1. cobalt metal (Co) (P63/mmc, No. 194), fully relaxed (11-22)[-1-123] shear deformation: DFT-PBEsol Co–Co distance for the most elongated Co–Co neighbor pair under 14% shear strain 2.656 angstrom, Co–Co distance for the most elongated Co–Co neighbor pair under 14.9% shear strain 2.674 angstrom, Co–Co distance for the most elongated Co–Co neighbor pair under 15.8% shear strain 2.694 angstrom, Co–Co distance for the most elongated Co–Co neighbor pair under 17.5% shear strain 2.737 angstrom